First-principles data

| Formula | Symmetry | Case | Theory | Remark | Result |
|---|---|---|---|---|---|
| intermetallic MgY$_{2}$Sc | P4mm | (110) surface, t$_{film}$ = 7.4 Å | SCAN+rVV10 | - | N(E) within ~0.2 eV of E$_{F}$ 1.981 states/eV per atom |
| Nb$_{5}$C$_{2}$ (niobium carbide) | P-1 | V$_{\mathrm{Nb}}^{0}$ center (site 1 of 3), 28-atom host supercell | DFT (r2SCAN) | - | average nearest-neighbor outward relaxation at the defect site -0.055 angstrom; maximum atomic displacement in the host lattice 0.090 angstrom |
| Cd4ZnO5 | R3m | (11-20) surface, 7.0 Å film | HISS | - | ionization energy 7.04 eV |
| wolframite-type magnesium wolframate | - | Co$_{\mathrm{Mg}}$ center, 1 out of 8 | vdW-DF2 | - | net spin magnetisation per cell 3 μ_B; largest atomic spin magnetic moment 2.552 μ_B |
| Mg2Y3Au3Zn | Amm2 | (010) surface, 6.5 Å film | r2SCAN+SOC | doubtful: it includes the strain energy of another functional's geometry | specific surface energy 1.35 J/m² |
| Pb2Sn4S3Se3 | P3m1 | - | DFT (r2SCAN) | - | theoretical gap between the highest occupied and lowest unoccupied levels 0.022 eV |
| TeS | P1 | - | HSE06+D3(BJ) | - | theoretical maximum bandgap in the neighbourhood of the Fermi energy 1.372 eV; theoretical gap between the highest occupied and lowest unoccupied levels 1.372 eV |
| intermetallic IrNi$_{4}$ | - | (100) slab, thickness ≈ 8 Å, indexed as {310} in the underlying cubic cell, Pt substituted for the outermost Ni | HISS | - | theoretical energy band gap 0.00 eV |
| intermetallic AgCu$_{2}$Al | Pmmn | (100) surface, t$_{film}$ = 8.6 Å | hybrid DFT (HSE06) | - | N(E) within ~0.2 eV of E$_{F}$ 0.306 states/eV per atom |
| Sr$_{2}$CaSnTe$_{4}$ (strontium calcium tin telluride) | P2/m | V$_{\mathrm{Sr}}^{0}$ center (site 1 of 2), 32-atom cell, μ$_{i}$ = μ$_{i}$(pure element) | DFT (LDA) | doubtful: it includes the strain energy of another functional's geometry | formation energy 4.88 eV |
| Ga$_{3}$PAs$_{2}$ | C222$_{1}$ | (110) surface, t$_{film}$ = 10.6 Å | hybrid DFT (HSE06) | - | specific surface energy 1.10 J/m² |
| In$_{3}$Ga$_{2}$N$_{5}$ (indium gallium nitride) | Cm | S$_{\mathrm{N}}$ center (site 2 of 5), 1 out of 15 | hybrid DFT (HSE06) | - | theoretical maximum bandgap in the neighbourhood of the Fermi energy 0.591 eV; theoretical gap between the highest occupied and lowest unoccupied levels 0.000 eV |
| HfPt2S6 | R-3 | - | rVV10 | - | G$_{H}$ 20.97 GPa; Young's modulus E in the Hill approximation 53.72 GPa; c$_{11}$ 121.2 GPa; c$_{12}$ 41.63 GPa; c$_{13}$ 21.95 GPa |
| cubic perovskite strontium metasilicate | - | Sc$_{\mathrm{Sr}}$ center, 1 out of 8 | DFT (PBEsol) | - | theoretical maximum bandgap in the neighbourhood of the Fermi energy 2.939 eV; theoretical gap between the highest occupied and lowest unoccupied levels 0.000 eV |
| TaMoS$_{4}$ (tantalum molybdenum sulfide) | P-6m2 | V$_{\mathrm{Mo}}^{0}$ center, 24-atom host supercell | SCAN | - | N(E) within ~0.4 eV of E$_{F}$ 0.655 states/eV per atom |
| intermetallic Ti$_{5}$Ru$_{4}$Ga | P4/mmm | Sn$_{\mathrm{Ga}}$ center, 1 out of 4 | hybrid DFT (HSE06) | - | substitution energy 1.31 eV |
| BaAgAlH$_{6}$ (barium silver aluminum hydride) | F-43m | Cd$_{\mathrm{Al}}$ center, 1 out of 4 | DFT (PBEsol) | - | N(E) within ~0.4 eV of E$_{F}$ 0.088 states/eV per atom |
| intermetallic Mn$_{2}$Fe$_{2}$PdNi$_{5}$ | Pmmm | - | DFT (r2SCAN) | - | net magnetization 1.68 μ_B/atom |
| Cr6SnSi | Pm-3 | - | HISS | - | theoretical energy band gap 0.00 eV |
| La$_{2}$Cu$_{3}$Si (lanthanum copper silicide) | P6$_{3}$/mmc | - | DFT (PBEsol) | - | c$_{33}$ 177.4 GPa; c$_{44}$ 50.80 GPa; Poisson's ratio (Voigt–Reuss–Hill average) 0.275; longitudinal wave speed c$_{L}$ in a polycrystal 4.471 km s⁻¹; speed of sound (shear waves, polycrystal) 2.491 km s⁻¹; elastic Debye temperature θ$_{D}$ 316.9 K |
| NbPdSi (niobium palladium silicide) | P-62m | - | DFT (r2SCAN) | - | unit-cell edge length a 6.423 angstrom; lattice parameter c 3.806 angstrom; calculated density 8.332 g cm⁻³; mean nearest-neighbour (NN) spacing 2.512 angstrom; minimum nearest-neighbour distance 2.429 angstrom |
| intermetallic Sc$_{2}$Ni$_{3}$Sn$_{2}$ | R3m | V$_{\mathrm{Ni}}^{0}$ center (8-fold site), 28-atom host supercell | GAM | - | N(E) within ~0.4 eV of E$_{F}$ 0.698 states/eV per atom |
| PtPdIn | C2/m | neutral Pt vacancy (next to 4 In, 6 Pd and 2 Pt), 36-atom cell | r2SCAN+SOC | - | N(E) within ~0.4 eV of E$_{F}$ 0.345 states/eV per atom |
| Ba$_{2}$SiSe$_{3}$S$_{2}$ | Cm | - | DFT (PBEsol) | - | hole effective mass (harmonic mean over directions) 0.582 m₀; mixing energy relative to Ba$_{2}$SiSe$_{5}$ and Ba$_{2}$SiS$_{5}$ in the Cm structure 14.08 meV/atom |
| CoPt2 | I41/amd | (110) surface, 6.7 Å film | DFT (r2SCAN) | - | net magnetization 0.98 μ_B/atom |
| TaTi3C4 | Pm-3m | B substituting for C (next to 2 Ta and 4 Ti), 1 in 16 | r2SCAN+SOC | - | N(E) within ~0.4 eV of E$_{F}$ 0.225 states/eV per atom |
| Zn$_{3}$MgSe$_{3}$Te | P3m1 | - | vdW-DF-C09 | - | theoretical E$_{g}$^dir 0.675 eV |
| intermetallic Co$_{2}$Ni$_{2}$Cu | P-3m1 | - | DFT (LDA) | - | N(E) within ~0.2 eV of E$_{F}$ 0.912 states/eV per atom; spin polarisation in the vicinity of the Fermi level -58.57 %; largest atomic spin magnetic moment 1.536 μ_B |
| intermetallic Rh$_{5}$Pt | P-62m | Rh$_{\mathrm{Pt}}^{0}$ center, 36-atom host supercell | r2SCAN+rVV10 | - | N(E) within ~0.4 eV of E$_{F}$ 1.685 states/eV per atom |
| La8SbP3Te4 | R-3m | neutral Sb-on-Te antisite (site 2 of 2), 32-atom cell | DFT (PBEsol) | - | N(E) within ~0.4 eV of E$_{F}$ 0.407 states/eV per atom |
| LaPdGe$_{2}$ (lanthanum palladium germanide) | - | (001) slab, ~9 Å thick, outermost La replaced by Y | DFT (PBEsol) | - | mean nearest-neighbour (NN) spacing 2.637 angstrom; z$_{max}$ − z$_{min}$ of the atomic positions 6.755 angstrom; first-neighbor distance from a substitutional site to the film's host atoms 3.022 angstrom |
| MgSn$_{3}$O$_{4}$ (magnesium tin oxide) | C2/m | 2D form, 1 monolayer | HSE06+D3 | - | ionization energy 5.57 eV |